Computed values

We ran DFT (LDA) on Sn<sub>3</sub>Al<sub>3</sub>Zn<sub>6</sub>Zr<sub>4</sub> (Fmmm, no. 69) (remark: doubtful: it includes the strain energy of another functional's geometry) and found that its formation energy referenced to the Pmmm phases of Zr<sub>2</sub>Zn<sub>3</sub>Al<sub>3</sub> and Zr<sub>2</sub>Zn<sub>3</sub>Sn<sub>3</sub> is -29.31 meV/atom.